DFT results

Q: What does GGA-PBE give for Ba₂NiTiS₄ in Fddd, #70?
A: The density is 4.30 g/cm³, the energy above competing phases is 55 meV/atom and the cohesive energy is 4.82 eV/atom.

Q: What does r²SCAN give for K₂PdICl₄ in P2₁/c, #14?
A: The density is 3.13 g/cm³, the energy above competing phases is 36 meV/atom and the cohesive energy is 2.91 eV/atom.

Task: estimate the HSE06 result for CuFe3O6 in R32.
Answer: calculated least direct gap 1.94 eV

Task: estimate the r²SCAN result for Ra₂YInO₅ in P4/nmm, #129.
Answer: density 7.60 g/cm³, energy above competing phases 43 meV/atom and cohesive energy 5.36 eV/atom